First-principles data

* MgTi3Ru4 in R-3m, +2% biaxial strain in the (0001) plane, other dimensions held: LDA density of states within about 0.2 eV of the Fermi level 0.704 states/eV per atom
* ordered ReS0.5Se0.5Te in No. 160: r2SCAN density of states within about 0.2 eV of the Fermi level 0.814 states/eV per atom
* Fe$_{4}$Ge$_{4}$SrZr in C2/m, ISPIN = 1: SCAN density of states within about 0.2 eV of the Fermi level 1.130 states/eV per atom
* AuNi2In2 in I4mm: LDA density of states within about 0.2 eV of the Fermi level 0.877 states/eV per atom
* HfMoSi in P-62m: LDA density of states within about 0.2 eV of the Fermi level 1.027 states/eV per atom
* AgPdTlZn in F-43m: optB86b-vdW density of states within about 0.2 eV of the Fermi level 0.344 states/eV per atom, mean Fermi velocity 9.566 10⁵ m/s
* Ca$_{4}$CdSn$_{2}$ in R-3m, pressurized to 4 GPa: PBEsol density of states within about 0.2 eV of the Fermi level 0.269 states/eV per atom
* ordered Hf$_{0.75}$Zr$_{0.25}$Fe in P4/mmm, +3.38% shear, axes [110] and [001]: PBEsol density of states within about 0.2 eV of the Fermi level 0.460 states/eV per atom, energy relative to the unstrained cell 3.237 meV/atom, shear stress 2.064 GPa